Computed values

| compound | symmetry | theory | remark | ω_max(Γ) [cm⁻¹] |
|---|---|---|---|---|
| ScBiS | No. 129 | DFT (LDA) | without LO-TO splitting | 324 |